DFT results

With r2SCAN, we obtain for an O vacancy with added NH near the interface of nitrided SiO2 on the polar faces of 4H-SiC (0.9 Å into the amorphous SiO2 from interface 1, the Si face, (0001), of 4H-SiC against nitrided SiO2) (remark: one site in one model; the passivant doesn't stay bonded at the defect; includes a wider rearrangement of the stack; its rebonding leaves an atom further out short of a bond; the same calculation in HSE06 missed its lab check) a thermodynamic charge-state transition energy (+2/0) measured from the valence band top of 4H-SiC of 0.47 eV.